Computed values

Crystal & Space group & System & Theory & Remark & Result \\
\hline
jervisite (NaScSi$_{2}$O$_{6}$) & - & (001) slab, film 7.7 angstroms in thickness & PBEsol & - & mean distance to the nearest neighbour 1.714 Å; distance between the film's outermost nuclei 7.540 Å; shortest distance between two atoms 1.562 Å \\
TaWS4 & C2/m & sheet, 1 layer & PBE+D3(BJ) & - & mean distance to the nearest neighbour 2.428 Å; height between the outermost atoms 3.153 Å; lattice constant a 3.243 Å; lattice constant b 5.630 Å \\
Mg2SnSiN4 & I-4 & (100) surface, 4.7 Å film & PBE & - & mean distance to the nearest neighbour 1.904 Å; distance between the film's outermost nuclei 2.543 Å; shortest distance between two atoms 1.750 Å \\
FeB-type HfSi & - & (100) slab, film 6.8 angstroms in thickness & PBEsol & - & mean distance to the nearest neighbour 2.521 Å; distance between the film's outermost nuclei 5.187 Å; shortest distance between two atoms 2.413 Å \\
tetradymite-type Sb$_{2}$SeTe$_{2}$ & #166 & 2D sheet, layer count 3 & PBE+D3(BJ) & - & mean distance to the nearest neighbour 2.984 Å; height between the outermost atoms 26.68 Å; mean spacing of the layers 9.817 Å \\
HfWN$_{2}$ & #187 & (11-20) slab, film 8.9 angstroms in thickness & PBE & - & mean distance to the nearest neighbour 2.114 Å; distance between the film's outermost nuclei 7.565 Å; shortest distance between two atoms 2.023 Å \\
GaAlO$_{3}$ & #148 & (10-11) slab, film 12.1 angstroms in thickness & PBEsol & - & mean distance to the nearest neighbour 1.836 Å; distance between the film's outermost nuclei 11.86 Å; shortest distance between two atoms 1.750 Å \\
TiPtSi2 & Pmc21 & (010) surface, 9.4 Å film & PBE & - & mean distance to the nearest neighbour 2.421 Å; distance between the film's outermost nuclei 8.823 Å; shortest distance between two atoms 2.358 Å \\
SnGeSe2 & P21/m & sheet, 1 layer & rev-vdW-DF2 & - & mean distance to the nearest neighbour 2.633 Å; height between the outermost atoms 8.427 Å; lattice constant a 4.058 Å; lattice constant b 4.426 Å \\
FeCo & #221 & (110) slab, film 7.9 angstroms in thickness & PBEsol & - & mean distance to the nearest neighbour 2.377 Å; distance between the film's outermost nuclei 5.992 Å; shortest distance between two atoms 2.329 Å \\
rhombohedral GeTe & - & (11-20) slab, film 8.3 angstroms in thickness & PBEsol & - & mean distance to the nearest neighbour 2.773 Å; distance between the film's outermost nuclei 6.467 Å; shortest distance between two atoms 2.772 Å \\
CuPt-ordered GaAlAs2 & R3m & (11-20) surface, 6.0 Å film & PBEsol & - & mean distance to the nearest neighbour 2.442 Å; distance between the film's outermost nuclei 4.478 Å; shortest distance between two atoms 2.425 Å \\
NaLiSe & #216 & (110) slab, film 4.6 angstroms in thickness & PBE & doubtful: the cells may differ in a second way, such as a distortion that only some of them made, so their differences needn't come from the stated change & mean distance to the nearest neighbour 2.639 Å; distance between the film's outermost nuclei 2.899 Å; shortest distance between two atoms 2.527 Å \\
ZrGa$_{3}$ & #139 & (100) slab, film 3.9 angstroms in thickness & PBEsol & - & mean distance to the nearest neighbour 2.644 Å; distance between the film's outermost nuclei 2.070 Å; shortest distance between two atoms 2.601 Å \\
ordered Sc$_{0.5}$In$_{0.5}$N & #123 & (110) slab, film 6.8 angstroms in thickness & PBEsol & - & mean distance to the nearest neighbour 2.226 Å; distance between the film's outermost nuclei 4.619 Å; shortest distance between two atoms 2.172 Å \\
RhCoAl$_{2}$ & #123 & (110) slab, film 8.3 angstroms in thickness & PBE & - & mean distance to the nearest neighbour 2.477 Å; distance between the film's outermost nuclei 6.341 Å; shortest distance between two atoms 2.403 Å \\
PtNi$_{2}$Si$_{6}$ & #164 & (11-20) slab, film 5.9 angstroms in thickness & PBE & - & mean distance to the nearest neighbour 2.336 Å; distance between the film's outermost nuclei 4.070 Å; shortest distance between two atoms 2.295 Å \\
Ta2VC3 & P-3m1 & (10-10) surface, 10.8 Å film & PBE & - & mean distance to the nearest neighbour 2.071 Å; distance between the film's outermost nuclei 9.520 Å; shortest distance between two atoms 1.940 Å \\
RuNiSi2 & P21 & (100) surface, 9.1 Å film & PBEsol & - & mean distance to the nearest neighbour 2.335 Å; distance between the film's outermost nuclei 8.063 Å; shortest distance between two atoms 2.296 Å \\
ordered WS$_{1.5}$Se$_{0.5}$ & #6 & 2D sheet, layer count 2 & PBE+D3(BJ) & - & mean distance to the nearest neighbour 2.429 Å; height between the outermost atoms 9.472 Å; mean spacing of the layers 6.164 Å \\
BaNbMnAs$_{2}$ & #119 & (100) slab, film 8.0 angstroms in thickness & PBEsol & - & mean distance to the nearest neighbour 2.651 Å; distance between the film's outermost nuclei 6.128 Å; shortest distance between two atoms 2.389 Å \\
CrPt3Se8 & P2/m & sheet, 1 layer & rev-vdW-DF2 & - & mean distance to the nearest neighbour 2.515 Å; height between the outermost atoms 2.911 Å; lattice constant a 3.662 Å; lattice constant b 12.45 Å \\
NaBiSSe & Pmn21 & (100) surface, 4.2 Å film & PBE & - & mean distance to the nearest neighbour 2.738 Å; distance between the film's outermost nuclei 3.253 Å; shortest distance between two atoms 2.611 Å \\
HfTa2Si6 & - & (001) film, about 13 Å thick ({0001} on the underlying hexagonal axes), with Sn for the outermost Si & PBEsol & - & mean distance to the nearest neighbour 2.605 Å; height between the outermost atoms 12.18 Å; distance from a replaced site to the nearest atom of the rest of the film 2.862 Å \\